Simulation summary

Compound  Symmetry  Case  Functional  Remark  Result
Hf3Fe  #123  -  MACE-MPA-0 (machine-learned potential)  -  enthalpy of formation -0.11 eV atom⁻¹
Pb2MnGa2O6  R-3m  at 5 GPa  PBEsol  doubtful  atomic volume 12.7 Å^3/atom
selenium dioxide  #225  -  optB88-vdW  -  bulk modulus B 160 GPa
Sr3NiSb2O9  P-3m1  -  optB88-vdW  doubtful: it includes the strain energy of another functional's geometry  enthalpy of formation -2.17 eV atom⁻¹